Computed values

formula, theory, remark, result
"Fe–Co–B–C metallic glass (50 at.% Fe, 31 at.% Co, 13 at.% B and 6 at.% C)", r²SCAN, a learned potential made the glass; this method failed its lab check, κ_lat at T = 300 K 0.91 W m⁻¹ K⁻¹
a-Si0.6Ba0.4Ox, r²SCAN+rVV10, a learned potential made the glass; this method failed its lab check; its conductivities tend to be low, κAF at 300 K 0.513 W m⁻¹ K⁻¹; thermal diffusivity at 300 K 0.289 mm²/s
"a-Sb–Te–Se–S (11 at.% Sb, 69 at.% Te, 11 at.% Se and 9 at.% S)", r²SCAN+rVV10, a learned potential made the glass, harmonic specific heat at 100 K 0.180 J/(g K); harmonic specific heat at 150 K 0.199 J/(g K); harmonic specific heat at 200 K 0.208 J/(g K); harmonic specific heat at 250 K 0.212 J/(g K); harmonic specific heat at 300 K 0.215 J/(g K); harmonic specific heat at 400 K 0.217 J/(g K)
a-B0.57Ca0.18Si0.16Al0.09Ox, r²SCAN+rVV10, a learned potential made the glass, mean Born charge of Al 2.76 e; mean Born charge of B 2.16 e; mean Born charge of Ca 2.37 e; mean Born charge of O -1.62 e; mean Born charge of Si 3.16 e